First-principles data

formula & symmetry & functional & enthalpy of mixing ΔH$_{mix}$ from the I-4 end members MgZnSi$_2$P$_4$ and MgZnSi$_2$Sb$_4$ [meV atom⁻¹] & hole conductivity effective mass (directional harmonic mean) [m0] \\
\hline
MgZnSi2Sb2P2 & C2 & HSE06 & 60.86 & 0.241 \\